Simulation summary

SevenNet-0 (machine-learned potential) predicts that Au₃NbTe₄ in Ima2 has a highest zone-centre vibration of the computed cell of 180.9 cm⁻¹ and an energy relative to the P-43m order of 98.88 meV/atom.
SevenNet-l3i5 (machine-learned potential) gives SrCaCoMoO6 in P42/m a highest zone-centre vibration of the computed cell of 774.8 cm⁻¹ and an energy relative to the I-4 order of 5.457 meV/atom.
PET-OMAD-S (machine-learned potential) predicts that Pb₄SSeTe₂ in C2 has a highest zone-centre vibration of the computed cell of 167.1 cm⁻¹.
PBEsol predicts that AgZnAlSe₃ in Cm (Cm chemical order, 57% hetero-pairs) has a highest zone-centre vibration of the computed cell of 372.3 cm⁻¹ and an energy relative to the Cm order with 71% unlike pairs of 10.32 meV/atom.